{"formula": "KNaH2S2", "sg": "Pm", "case": "neutral H vacancy (site 2 of 2), 36-atom cell", "xc": "GGA-PBE", "average nearest-neighbor outward relaxation at the defect site [Å]": -0.051, "max. displacement of host atoms [Å]": 0.719}